low-density a-InGaZnO4 model with ρ = 4.75 g·cm⁻³, Zn atom (bonded to 4 O; 3.51 Å from the defect) at interstitial H (charge -1; as H on metal; nearest metals Ga at 1.6 Å, Ga at 3.3 Å, Zn at 3.5 Å, Zn at 3.5 Å and Ga at 3.6 Å) by r²SCAN (remark: such values missed their lab check; a learned potential made the glass; usually not the lowest form at this charge; includes a lasting rearrangement of the glass) → ⁶⁷Zn quadrupolar coupling constant C_Q 18.2 MHz, electric field gradient asymmetry parameter 0.75